{"formula": "Ag2HgCl4", "sg": "I-42m", "xc": "r²SCAN+rVV10", "volume [A^3/atom]": 26}